Computed values

PBEsol run on cubic BaZrO3 (Pm-3m), Fe substituting for Zr, 1 in 8 finished: total magnetization of the cell = 4 Bohr magnetons, maximum local spin moment = 3.132 Bohr magnetons
r2SCAN run on Li2 Nb1 S6 Ta1 (Pmc2_1, orthorhombic), tungsten on the tantalum site, substitution level 1/4 (remark: doubtful) finished: total magnetization of the cell = 0.154 Bohr magnetons, maximum local spin moment = 0.091 Bohr magnetons
r2SCAN run on Mg1 O3 Zn2 (Pmm2, orthorhombic), silver on the zinc site (site 3 of 3), x_Ag = 12.5% finished: total magnetization of the cell = 1 Bohr magnetons, maximum local spin moment = 0.278 Bohr magnetons
LDA run on S1 Se5 Sn3 (P3m1, trigonal), phosphorus on the selenium site (site 5 of 5), substitution level 1/20 (remark: doubtful: the moment doesn't fit the electron count, so bands are partly filled on this k-mesh) finished: total magnetization of the cell = 0.891 Bohr magnetons, maximum local spin moment = 0.319 Bohr magnetons
PBE run on TiO2(B) (C2/m, monoclinic), nitrogen on the oxygen site (site 3 of 4), x_N = 6.25% finished: total magnetization of the cell = 1 Bohr magnetons, maximum local spin moment = 0.523 Bohr magnetons
PBEsol run on Al1 Ga1 O3 (R32, rhombohedral), neutral missing aluminum atom, simulation box of 40 atoms finished: total magnetization of the cell = 3 Bohr magnetons, maximum local spin moment = 0.324 Bohr magnetons
PBE run on Ge3 N8 Si3 (P-6, hexagonal), gallium on the silicon site, substitution level 1/6 (remark: doubtful) finished: total magnetization of the cell = 0.137 Bohr magnetons, maximum local spin moment = 0.055 Bohr magnetons
PBEsol run on Mg2 N4 Si1 Sn1 (C2, monoclinic), neutral antisite magnesium on the silicon sublattice, simulation box of 32 atoms (remark: doubtful) finished: total magnetization of the cell = 2 Bohr magnetons
SCAN run on Al2 S1 Se1 (P-6m2, hexagonal), neutral missing aluminum atom (next to 1 Al and 3 S), (0001) biaxial strain ε = +1.5% (indexed on the ordered crystal's axes), 32 atoms per cell (remark: doubtful) finished: total magnetization of the cell = 1 Bohr magnetons
PBEsol run on Co3 Li1 O6 (C2/m, monoclinic), neutral missing cobalt atom (site 2 of 2), simulation box of 30 atoms finished: total magnetization of the cell = 9 Bohr magnetons, maximum local spin moment = 0.798 Bohr magnetons
vdW-DF-C09 run on Al1 F3 (Pm-3m, cubic), neutral missing aluminum atom, simulation box of 32 atoms finished: total magnetization of the cell = 3 Bohr magnetons, maximum local spin moment = 0.439 Bohr magnetons
r2SCAN run on β-Si3N4 (P63/m), C substituting for N (site 1 of 2), 1 in 24 finished: total magnetization of the cell = 1 Bohr magnetons, maximum local spin moment = 0.405 Bohr magnetons